Formula, Space group, System, Method, Electron work function [eV], experiment
MoC, F-43m, "(110) surface, 4.9 Å film", PBEsol, 4.80, MoC (phase not stated): work function 3.8 eV